With HSE06, we obtain for ZrRu17 in P-6m2, no. 187 (far pair) (remark: doubtful: it includes the strain energy of another functional's geometry) an energy of the pair relative to the two isolated defects of 0.106 eV.
Calculations on an As atom occupying a S lattice site in CsAuS in Cmcm, no. 63 (1 in 8) with PBEsol yield a total magnetic moment per cell of 1 μB and a largest local magnetic moment (spin contribution) of 0.299 μB.
Calculations on a neutral missing Al atom (site 5 of 6) in Ru3IrCu2Al6 in P4mm, no. 99 (48-atom cell) with PBEsol yield a DOS within ~0.4 eV of EF of 0.457 states/eV per atom.
Calculations on a neutral missing Si atom in Nb5SiAs2 in C2/c, no. 15 (32-atom cell, from the pure elements) with HSE06 (remark: doubtful: it includes the strain energy of another functional's geometry) yield a formation enthalpy of 3.1 eV.
Calculations on a Hg atom occupying a B lattice site in Ga3BAs4 in P1, no. 1 (1 in 4) with r2SCAN yield a substitutional energy of -0.1 eV.
With HSE06, we obtain for ScIr2Ga4 in R-3m, no. 166 a DOS within ~0.4 eV of EF of 0.347 states/eV per atom.
Calculations on AlNiTe2Br2 in P-1, no. 2 with rev-vdW-DF2 (remark: doubtful: the cell and its end members may not have kept one structure) yield an excess enthalpy over a mechanical mixture of C2/m NiTeBr and C2/m AlTeBr of 18.21 meV/atom.
With PET-OMat-S (machine-learned potential), we obtain for Ru3CoRh2Al6 in Cmmm, no. 65 a volume of 13 Å3/atom.
Calculations on a (100)-oriented film of InBiS2 (about 12 Å thick (on the ordered crystal's own axes)) with r2SCAN yield a DOS within ~0.2 eV of EF of 0.097 states/eV per atom.
Calculations on the V5Sn (100) surface in Cmmm, no. 65 (8.7 Å film) with v2-sregTM yield an electron work function of 4.8 eV.
With HSE06, we obtain for a neutral Na vacancy in CsNa2Bi in R-3m (32-atom cell) (remark: doubtful) a total magnetic moment per cell of 0.000 μB and a largest local magnetic moment (spin contribution) of 0.000 μB.
With HSE06, we obtain for the Cd2ZnS2Te (010) surface in Imm2, no. 44 (6.3 Å film) an electron affinity of 3.7 eV.
With v2-sregTM, we obtain for a neutral Pd vacancy in Mg5PdZn2 in Fmmm (32-atom cell) a DOS within ~0.4 eV of EF of 0.325 states/eV per atom.
With r2SCAN, we obtain for the (100) surface of Ba2ScO4 in I4/mmm (8.3 Å film) a ⟨dNN⟩ of 2.242 Å, a film thickness (nucleus to nucleus) of 6.572 Å and a min. internuclear distance of 2.004 Å.
Calculations on the (10-10) surface of Sc3O in R-3c (4.8 Å film) with PBEsol yield an electron work function of 3.0 eV.
Calculations on Al substituting for Ge (next to 2 S and 4 Se) in a sheet of Sn2Ge2S3Se5 (1 in 4) with r2SCAN (remark: doubtful) yield an electron work function of 6.5 eV.
Calculations on Au substituting for Ga in chalcopyrite CuGaS2 in I-42d (12.5% Au) with r2SCAN yield a lattice parameter a of 5.313 Å, a c-axis length of 10.63 Å, a mean dopant-site bond length (CN = 4) of 2.432 Å and an atomic volume change ΔΩ/Ω0 of 0.932 %.
With HSEsol, we obtain for the MgPd2As (001) surface in Pnma, no. 62 (14.0 Å film) an electron work function of 4.6 eV.
With BEEF-vdW, we obtain for Li substituting for Ti in TiAl2 in I41/amd (1 in 8) a substitutional energy of 1.1 eV.
Calculations on the KNa2VO4 (100) surface in I-42m, no. 121 (8.6 Å film) with HSE06 yield a calculated smallest direct gap of 4.849 eV.
With optPBE-vdW, we obtain for a Ni atom occupying a Rh lattice site in IrRhZnAl in F-43m, no. 216 (1 in 8) a DOS within ~0.4 eV of EF of 0.300 states/eV per atom.
Calculations on the (101) surface of TaRu5Si4 in P4/mmm (5.7 Å film) with HSE06 yield a calculated VBM–CBM gap of 0.0 eV.
Calculations on Ni substituting for Pt (site 2 of 3) in Ca2MgPt4Ge3 in C222 (1 in 12) with r2SCAN yield a substitutional energy of 0.5 eV.
Calculations on YAg9Bi2 in C2/m with HSE06 yield a DOS within ~0.4 eV of EF of 0.375 states/eV per atom.
Calculations on neutral Al on the Ag site in Ta2AgAl3 in P6_3/mmc, no. 194 (36-atom cell) with r2SCAN-L yield a DOS within ~0.4 eV of EF of 0.291 states/eV per atom.
With r2SCAN, we obtain for neutral Nb on the Ag site in Nb2Co3Ag in Ama2, no. 40 (36-atom cell, from the pure elements) (remark: doubtful: it includes the strain energy of another functional's geometry) a formation enthalpy of -3.0 eV.
With r2SCAN+SOC, we obtain for MgTiTa in P4/nmm, no. 129 a formation energy from the elements of 0.1 eV/atom.
With HSE06, we obtain for a neutral Cu-on-V antisite (site 3 of 5) in V12CuGe3 in Pmmm (32-atom cell) a DOS within ~0.4 eV of EF of 0.810 states/eV per atom.
Calculations on a neutral O interstitial defect in TiSn2PtSe8 in P3m1, no. 156 (36-atom cell, from the pure elements) with SevenNet-l3i5 (machine-learned potential) (remark: doubtful: it includes the strain energy of another functional's geometry) yield a formation enthalpy of -0.5 eV.
With TASK, we obtain for wolframite-type ScTaO4 in P2/c a calculated max. energy gap near EF of 5.213 eV and a calculated E_gap (HOMO-LUMO) of 5.213 eV.
Calculations on a neutral missing Y atom (18-fold site) in Y3Cu9Al2 in C2/m, no. 12 (28-atom cell, from the pure elements) with PBEsol yield a formation enthalpy of 3.7 eV.
Calculations on CuFeSb in R3m, no. 160 with r2SCAN yield a lattice parameter a of 4.139 Å, a c-axis length of 20.23 Å, a mass per unit volume of 8.006 g/cm3, a ⟨dNN⟩ of 2.559 Å and a min. internuclear distance of 2.484 Å.